Simulation summary

## LaRu2RhB2 (Cmmm, #65)
r²SCAN, with independent particles results
film's extinction coefficient k at 365 nm: 2.85
film's refractive index n at 365 nm: 3.00

## Ca3LaGe4 (Pmm2, #25)
r²SCAN, with independent particles results
film's extinction coefficient k at 365 nm: 2.64
film's refractive index n at 365 nm: 2.93

## m-HfO2
r²SCAN with the gap of HSE06, with independent particles results
film's extinction coefficient k at 365 nm: 0.00
film's refractive index n at 365 nm: 2.15

## ordered Ta0.75Nb0.25N (P-6m2, #187)
r²SCAN, with independent particles results
film's extinction coefficient k at 365 nm: 2.05
film's refractive index n at 365 nm: 3.86

## TaAsP (C2/m, #12)
r²SCAN, with independent particles results
film's extinction coefficient k at 365 nm: 2.42
film's refractive index n at 365 nm: 3.95

## Hf2RhIrBi2 (P-4m2, #115)
r²SCAN with the gap of HSE06, with independent particles results
film's extinction coefficient k at 365 nm: 2.55
film's refractive index n at 365 nm: 4.32

## paramontroseite VO2
r²SCAN, with independent particles results
film's extinction coefficient k at 365 nm: 0.66
film's refractive index n at 365 nm: 2.82

## HfIr3H (P4/mmm, #123)
r²SCAN, with independent particles results
film's extinction coefficient k at 365 nm: 3.10
film's refractive index n at 365 nm: 3.92

## TaVIr2Ge2 (P-4m2, #115)
r²SCAN with the gap of HSE06, with independent particles results
film's extinction coefficient k at 365 nm: 2.55
film's refractive index n at 365 nm: 3.75

## RhAsSe (Pbca, #61)
r²SCAN+rVV10 with the gap of HSE06, with independent particles results
film's extinction coefficient k at 365 nm: 2.74
film's refractive index n at 365 nm: 4.11

## Sc2RuIr (Fm-3m, #225)
r²SCAN, with independent particles results
film's extinction coefficient k at 365 nm: 1.95
film's refractive index n at 365 nm: 3.36

## Co4RuBe20Al4Si (R3m, #160)
r²SCAN with the gap of HSE06, with independent particles results
film's extinction coefficient k at 365 nm: 2.49
film's refractive index n at 365 nm: 3.94